Calculated properties

[r2SCAN+rVV10] trisilylamine adsorbed on fluorinated bixbyite In2O3(111), with 3.4 bridging F per nm², molecular adsorption, coverage 0.56 nm⁻² (remark: not checked against measurements; at best metastable, as a reacted form is lower in r2SCAN+rVV10; a bond of the surface opens): ΔE_ads (negative means binding) = -1.25 eV
[r2SCAN+rVV10] α-quartz SiO2(0001) with 9.7 F per nm², surface Si atom (bonded to 2 F and 2 O, and to O of the adsorbate; 1.2 Å below the adsorbate-free surface's top heavy atom) beside intact adsorbed MeOH, at a coverage of 0.70/nm²: shortest Si-F bond distance = 1.58 Å, d_max(Si–F) = 1.60 Å, shortest Si-O bond distance = 1.62 Å, d_max(Si–O) = 1.67 Å, Si(surface)-O(adsorbate) bond distance = 2.11 Å
[r2SCAN ΔSCF on r2SCAN+rVV10 geometries] 1 ML H(fcc)/Ru(0001), Hf atom (in C16H41HfN4, which has no bond to the surface; bonded to 4 N) of reacted Hf(NEt2)4 (turned into C16H41HfN4 (with H from the slab, with no bond to the surface)), at a coverage of 0.63/nm² (remark: not checked against measurements; other products may be lower; less sure for a transition metal in a compound): initial-state part of the Hf 4f7/2 shift (relative to Hf bonded to 4 N in gaseous Hf(NEt2)4, after adding the adsorbate-free surface's work function) = 2.65 eV
[ωB97M-V/SMD//B3LYP-D4] the transition state in the aqueous cleavage of the W-O bond of WO2(OH)-OWO2OH (a cluster model of WO3) by water, 6 further explicit waters, in pure water, hydrolysis; at this point: W-O breaks: IAO partial charge of the central W = 2.10 e, q_IAO(leaving O) = -0.80 e
[HISS] interstitial H near the interface of amorphous Al2O3 on amorphous SiO2, 4.7 Å into the amorphous SiO2 from interface 1, bonded to 1 O at charge +1, bonded to 1 Si at charge -1 (remark: one site in one model; includes a wider rearrangement of the stack; not converged with the cell's size; the same calculation in HSE06 missed its lab check): +1/-1 trap level above the valence band edge of amorphous Al2O3 = 4.82 eV
[PBEsol on HSE06 geometries] zinc-blende gallium arsenide (F-43m, no. 216), cobalt in an interstitial position, charge +1, spin 1, about Td symmetry, nucleus: Ga with 4 As at 2.41 to 2.49 Å and 1 Co at 2.57 Å, 2.57 Å from the atom with the most spin, mean of 4 alike (remark: the isotropic part lacks core polarization): ⁶⁹Ga isotropic hyperfine coupling = -8.74 MHz, axial hyperfine coupling constant b of ⁶⁹Ga (with A∥ = a + 2b) = -1.74 MHz
[r2SCAN with half a core hole] amorphous 10:1:1 indium-gallium-zinc oxide, O atom (neighbours In at 2.02 Å (which has 5 O), In at 2.08 Å (5 O), In at 2.12 Å (6 O)), quenched sample no. 7, free of defects, convolved with a 1 eV broadening function, energies calibrated on the observed peak of ZnO (remark: not checked against measurements; a learned potential made the glass): peak absorption cross section at the oxygen K edge (1st peak out of 3) = 0.90 Mb, O K-edge absorption cross section at the 2nd of 3 peaks = 1.02 Mb, absolute height of the 3rd of 3 oxygen K-edge absorption peaks = 0.91 Mb
[r2SCAN] bare Cu(100), one impact of a neutral 25 eV Ar atom, incident along the normal, aimed at a point 0.1 Å from the highest Cu atom, on a line that passes 0.10 Å from Cu at the top and 1.69 Å from Cu 1.8 Å below the top, slab at 0 K (remark: not checked against measurements; one trajectory, not a mean; too near zero to tell its sign): total-energy difference, final state (relaxed slab, departed species at rest) minus initial state (undisturbed slab, free projectile) = 0.00 eV
[G0W0@ωB97X-D3(BJ)//ωB97X-D3(BJ)] gaseous TeOCl, name: chlorooxotellurium (remark: not checked against measurements): binding energy of the occupied level numbered 7 from the HOMO, degenerate sets counted once = 12.7 eV, binding energy of the occupied level numbered 8 from the HOMO, degenerate sets counted once = 13.4 eV, binding energy of the occupied level numbered 9 from the HOMO, degenerate sets counted once = 14.2 eV, binding energy of the occupied level numbered 10 from the HOMO, degenerate sets counted once = 19.2 eV, binding energy of the occupied level numbered 11 from the HOMO, degenerate sets counted once = 20.0 eV, binding energy of the occupied level numbered 12 from the HOMO, degenerate sets counted once = 25.6 eV
[HSE06-D3(BJ) on r2SCAN+rVV10 geometries] bilayer of MoSiGeN4 (N-Ge-N-Mo-N-Si-N from the bottom) on MoSi2N4 in AbBcBbA AcCbCcA stacking, stacking written from the bottom layer up, anion sites capitalized, lattice mismatch fully accommodated by strain (remark: not checked against measurements): potential step ΔV (upper minus lower vacuum) = 586.7 mV
[rev-vdW-DF2 + harmonic transition-state theory] inward hopping of C atoms at the RuAl(110) surface with Al/Ru termination, starting at the energetically preferred surface site and ending at the preferred site in the first 2.15 Å below the surface, 1.3 C atoms/nm² (remark: not checked against measurements): log10 of the rate coefficient in 1/s at 200 °C = 0.3, log10 of the rate coefficient in 1/s at 300 °C = 2.4, log10 of the rate coefficient in 1/s at 400 °C = 3.9
[HSE06 on r2SCAN geometries] amorphous 1:4:1 indium-gallium-zinc oxide, O atom (bonded to 1 In and 2 Ga at 1.87 to 2.10 Å), sample 8, generated by quenching, no defect introduced (remark: such values missed their lab check; a learned potential made the glass): oxygen-17 quadrupolar coupling C_Q = 3.54 MHz
[r2SCAN] amorphous 1:3:6 indium-gallium-zinc oxide, Zn atom (bonded to 4 O at 1.88 to 2.10 Å), sample 6, generated by quenching, no defect introduced (remark: such values missed their lab check; a learned potential made the glass): ⁶⁷Zn quadrupole coupling C_Q (eQV_zz/h) = -25.2 MHz, quadrupole asymmetry parameter η = 0.85
[HISS] Pt on Si's site with added H near the interface of Si3N4 on Si(001), 3.9 Å into the Si from interface 1 (remark: one site in one model; not checked against measurements): hydrogen binding energy referenced to the free atom for a Fermi level at the silicon conduction band edge (positive when bound) = 2.47 eV
[RPBE//rev-vdW-DF2] surface reaction Al(CH3)3F* + ZrF3* → Al(CH3)2F* + Zr(CH3)F3* on Al-terminated D0_23-ZrAl3(110) (remark: this method puts whole depositions too far uphill): ΔE of reaction with adsorbates at infinite separation = -0.74 eV
[DLPNO-CCSD(T)/CBS//B3LYP-D4 plus ωB97M-V/SMD solvation] oxidation of the Si-Si bond in the SiH3-SiH3 cluster (a model for silicon) by the HO2⁻ anion in aqueous medium, multistep oxidation, 1 extra explicit water, 1 M etchant (remark: this method missed its lab check; with so few waters the barrier may be far off): largest free energy barrier at 25 °C measured from the reactants or any preceding minimum = 30.8 kJ mol⁻¹, log10 of the reaction rate per bond in 1/s from the Eyring equation at 25 °C with 1 M etchant = 7.4